Simulation summary

According to PBEsol, a neutral Ga vacancy (site 1 of 4) in La2AgGa10 [C2/m] (26-atom cell) (remark: doubtful: the k-mesh, or the interpolation on it, may be too coarse) has a DOS within ~0.4 eV of E$_F$ of 0.338 states/eV per atom.
According to rVV10, Hf substituting for Ta in 1T-TaS2 [P-3m1] (1 in 9) has a DOS within ~0.4 eV of E$_F$ of 0.472 states/eV per atom.
According to PBEsol, TiAuZn$_2$ [P4/mmm, No. 123] has a DOS within ~0.4 eV of E$_F$ of 0.850 states/eV per atom.
At the r²SCAN+SOC level, LaAu$_3$ [P6$_3$/mmc, No. 194] shows a DOS within ~0.4 eV of E$_F$ of 0.390 states/eV per atom.
According to rev-vdW-DF2, Ba8Pt5 [Amm2] has a DOS within ~0.4 eV of E$_F$ of 0.599 states/eV per atom.
At the HSE06 level, a gold substitutional on palladium (next to 12 Pd) in CaPd$_7$ [Fm$\bar{3}$m, No. 225] (1-in-28 replacement) shows a DOS within ~0.4 eV of E$_F$ of 0.784 states/eV per atom.
According to mTASK, Pd$_2$Al [Pnma, No. 62] has a DOS within ~0.4 eV of E$_F$ of 0.327 states/eV per atom.
According to HSEsol, Sc$_4$GeS$_2$ [P2$_1$/m, No. 11] has a DOS within ~0.4 eV of E$_F$ of 0.450 states/eV per atom.
According to rMS-RPBEl, Hf$_3$Zr$_2$C$_4$N [R$\bar{3}$m, No. 166] has a DOS within ~0.4 eV of E$_F$ of 0.160 states/eV per atom.
According to PBEsol, ordered Hf$_{0.25}$Zr$_{0.75}$P [Pm$\bar{3}$m, No. 221] has a DOS within ~0.4 eV of E$_F$ of 0.445 states/eV per atom.
According to PBEsol, a neutral tantalum vacancy (site 2 of 2) in Ta$_2$NbV$_3$N$_6$ [P$\bar{6}$, No. 174] (supercell size: 36 atoms) has a DOS within ~0.4 eV of E$_F$ of 0.277 states/eV per atom.
According to PBEsol, FeNbF$_6$ [Fm$\bar{3}$m, No. 225] has a DOS within ~0.4 eV of E$_F$ of 0.566 states/eV per atom, a near-E$_F$ spin polarization of -98.70 % and a largest on-site spin moment of 3.456 μB.
According to vdW-DF-C09, Ca$_4$MgAg$_5$ [P4/mmm, No. 123] has a DOS within ~0.4 eV of E$_F$ of 0.557 states/eV per atom.
According to r²SCAN+SOC, Si substituting for C (site 2 of 4) in W2Mo5C7 [P-6m2] (14.3% Si) has a DOS within ~0.4 eV of E$_F$ of 0.308 states/eV per atom.
At the PBEsol level, PdAg$_5$ [Cmmm, No. 65] shows a DOS within ~0.4 eV of E$_F$ of 0.277 states/eV per atom.
At the HSE06 level, MgLa$_2$Al$_7$ [P$\bar{4}$m2, No. 115] shows a DOS within ~0.4 eV of E$_F$ of 0.395 states/eV per atom.
According to PBEsol, a magnesium substitutional on zinc in SrPtZn [P6$_3$/mmc, No. 194] (1-in-8 replacement) (remark: doubtful) has a DOS within ~0.4 eV of E$_F$ of 0.354 states/eV per atom.
According to HSE06, a bismuth substitutional on germanium in copper germanium sulfide [Imm2, No. 44] (1-in-5 replacement) has a DOS within ~0.4 eV of E$_F$ of 0.235 states/eV per atom.
According to LDA, PtPd$_8$Sn$_2$ [Immm, No. 71] has a DOS within ~0.4 eV of E$_F$ of 0.617 states/eV per atom.
At the PBEsol level, Nb$_6$WPd [I4/mmm, No. 139] shows a DOS within ~0.4 eV of E$_F$ of 0.840 states/eV per atom.
At the PBEsol level, Sc substituting for Al (6-fold site) in delta-Al3Ni2 [P-3m1] (1 in 18) shows a DOS within ~0.4 eV of E$_F$ of 0.307 states/eV per atom.
According to HISS, a copper substitutional on magnesium in antiperovskite MgCo$_3$C (doped with 12.5% copper) (remark: doubtful: the cell isn't fully relaxed) has a DOS within ~0.4 eV of E$_F$ of 0.241 states/eV per atom, a near-E$_F$ spin polarization of -73.51 %, a total spin magnetic moment of the cell of 44.87 μB and a largest on-site spin moment of 2.076 μB.
According to r2SCAN, a neutral Ag vacancy in AgCu2Al4 [R-3m] (28-atom cell) has a DOS within ~0.4 eV of E$_F$ of 0.273 states/eV per atom.
At the PBEsol level, a neutral zinc vacancy (4-fold site) in Sr$_2$Pd$_2$Zn$_3$ [C2/m, No. 12] (supercell size: 28 atoms) shows a DOS within ~0.4 eV of E$_F$ of 0.449 states/eV per atom.